DFT results

| Compound | Symmetry | System | Theory | Remark | Result |
|---|---|---|---|---|---|
| first intermediate in the aqueous cleavage of the Si-O bond of Si(NHSiH3)(OSiH3)(OH)-OSiH3 (a cluster model of silicon oxynitride) by H3PO4 | - | 3 further explicit waters, etchant at 1 mol/L, associative path; at this point: adduct | ωB97M-V/SMD//B3LYP-D4 | - | Wiberg bond index of the Si–O bond to the leaving group 0.67; intrinsic atomic orbital partial charge on the central silicon atom 1.85 e; partial charge on the leaving oxygen from intrinsic atomic orbital analysis -1.01 e |
| amorphous form of InGaZnO$_4$ | - | Ga atom (bonded to 4 O and 1 H; to 4 O without the defect; 1.68 Å from the defect) at interstitial H (charge -1; as H on metal; nearest metals Zn at 1.6 Å, Ga at 1.7 Å, Zn at 3.0 Å, Zn at 3.2 Å and Ga at 3.3 Å) | HSE06 on r2SCAN geometries | such values missed their lab check; a learned potential made the glass; usually not the lowest form at this charge | ⁷¹Ga quadrupolar coupling constant C_Q 14.8 MHz |
| gas-phase reaction N2 → 2 N | - | - | ωB97M-V//PBE0-D3(BJ) | not checked against measurements; unsure, as CCSD(T) disagrees | ΔH$_{rxn}$ at 298 K 952.4 kJ/mol |
| Au | Fm-3m | free-standing 0.48 nm diameter [110] nanowire, 3 atoms per repeat | RPBE on rescaled r2SCAN geometries | not checked against measurements | per-atom excess energy E$_{exc}$ vs. bulk (0 K) 0.763 eV per atom; surface excess energy based on nominal area at 0 K 0.81 J/m2 |